DD-RSH-CAM gives Mo on Ga's site in luzonite Ga3AlAs4 (P-43m) (an ordered alloy) a d_NN(Mo–As) at q = +1 of 2.46 Å, a Δr(Mo) from the lattice site, q = +1 of 0.02 Å, a d_NN(Mo–As) at q = 0 of 2.49 Å, a Δr(Mo) from the lattice site, q = 0 of 0.15 Å, a d_NN(Mo–As) at q = -1 of 2.53 Å and a Δr(Mo) from the lattice site, q = -1 of 0.08 Å.